Simulation summary

Compound; Case; Functional; Remark; Isotropic ¹⁸¹Ta hyperfine coupling a [MHz]
monoclinic hafnium oxide; barium replacing hafnium complexed with tantalum replacing hafnium (Ba_Hf–Ta_Hf), charge -2, spin 1/2, about C1 symmetry, nucleus: Ta with 7 O at 1.94 to 2.35 Å, part of the defect and with the most spin; hybrid DFT (HSE06); "transition-metal guests' couplings missed their lab check; much of the isotropic part may be the PAW potential's error; the PAW potential made test molecules' isotropic parts too large; the orbital term is left out, and may be large; the isotropic part lacks core polarization; in a test radical the isotropic part was over 25% off the all-electron value"; -451